{"compound": "tetragonal rubidium potassium tantalum oxide (Rb₂KTaO₈)", "space_group": "I4̄2m", "system": "neutral O vacancy (VO) (site 2 of 2), 24-atom cell, μi = μi(pure element)", "method": "PBEsol", "formation energy [eV]": 0.05}
{"compound": "tetragonal Ga₃As₂P", "space_group": "I4̄m2", "system": "neutral As antisite on the P site (AsP), 30-atom cell, μi = μi(pure element)", "method": "r2SCAN", "formation energy [eV]": 0.10}
{"compound": "strontium hafnium selenide (SrHfSe₆)", "system": "neutral Se vacancy (VSe) (13-fold site) in a sheet, 32-atom cell, μi = μi(pure element)", "method": "PBE", "remark": "doubtful", "formation energy [eV]": 1.47}
{"compound": "tetragonal TiGeO₄", "space_group": "P4̄2₁m", "system": "neutral O vacancy (VO) (next to 2 Ge and 1 Ti), 24-atom cell, μi = μi(pure element)", "method": "RPBE", "remark": "doubtful: it includes the strain energy of another functional's geometry", "formation energy [eV]": 3.67}
{"compound": "cubic intermetallic Li₂LuIn", "space_group": "Fm3̄m", "system": "neutral Lu vacancy (VLu), 32-atom cell, μi = μi(pure element)", "method": "optB88-vdW", "formation energy [eV]": 0.21}
{"compound": "tetragonal tungsten tantalum oxide (WTaO₄)", "space_group": "P4̄2₁m", "system": "neutral Ta vacancy (VTa), 24-atom cell, μi = μi(pure element)", "method": "SCAN", "remark": "doubtful: it includes the strain energy of another functional's geometry", "formation energy [eV]": 3.32}
{"compound": "Mo2SeTe3", "space_group": "P3m1", "system": "neutral Se-on-Mo antisite (next to 3 Se and 3 Te), 24-atom cell, from the pure elements", "method": "PBE+D2", "remark": "doubtful: it includes the strain energy of another functional's geometry", "formation energy [eV]": 3.98}
{"compound": "hexagonal lithium peroxide", "space_group": "P6̄2m", "system": "neutral Li vacancy (VLi) (site 1 of 2), lithium-rich, 36 atoms/cell", "method": "PBEsol", "formation energy [eV]": 3.27}
{"compound": "orthorhombic niobium tantalum titanium silicide (NbTaTi₂Si₄)", "space_group": "Pmmm", "system": "neutral Nb antisite on the Si site (NbSi) (site 2 of 2), 32-atom cell, μi = μi(pure element)", "method": "PBEsol", "formation energy [eV]": 1.21}
{"compound": "monoclinic Ga₆P₂AsSb₃", "space_group": "Pm", "system": "neutral Ga antisite on the P site (GaP) (site 1 of 2), 24-atom cell, μi = μi(pure element)", "method": "PBEsol", "remark": "doubtful", "formation energy [eV]": 1.29}
{"compound": "zinc-blende indium(III) antimonide", "space_group": "F4̄3m", "system": "neutral In vacancy (VIn), antimony-rich, 32 atoms/cell", "method": "PBE", "formation energy [eV]": 2.12}
{"compound": "wurtzite-derived beta-copper gallium oxide", "system": "neutral Ga vacancy (VGa), 32-atom cell, μi = μi(pure element)", "method": "PBE", "remark": "doubtful: it includes the strain energy of another functional's geometry", "formation energy [eV]": 2.64}
{"compound": "cubic aluminum antimonide", "system": "neutral Sb vacancy (VSb), aluminum-rich, 32 atoms/cell", "method": "vdW-DF", "remark": "doubtful: it includes the strain energy of another functional's geometry", "formation energy [eV]": 2.70}
{"compound": "monoclinic ordered W₀.₅Mo₀.₅", "space_group": "C2/m", "system": "neutral W vacancy (VW) (next to 2 Mo and 6 W), molybdenum-rich, 24 atoms/cell", "method": "PBEsol", "formation energy [eV]": 3.39}
{"compound": "rhombohedral cadmium tin fluoride (CdSnF₆)", "space_group": "R3̄", "system": "neutral Sn antisite on the Cd site (SnCd), 32-atom cell, μi = μi(pure element)", "method": "r2SCAN", "remark": "doubtful: it includes the strain energy of another functional's geometry", "formation energy [eV]": 0.46}
{"compound": "NbWTe4", "space_group": "P-6m2", "system": "neutral Te vacancy (next to 3 Nb), 24-atom cell, from the pure elements", "method": "rev-vdW-DF2", "formation energy [eV]": 2.08}